{"compound": "cubic BiRb3 (110) surface", "system": "6.3 Å film", "method": "HSE06", "ionization energy [eV]": 2.19}
{"compound": "Hf2S3Se", "space_group": "P3m1", "method": "vdW-DF2", "calculated widest gap near the Fermi level [eV]": 0.709, "calculated gap between filled and empty levels [eV]": 0.709}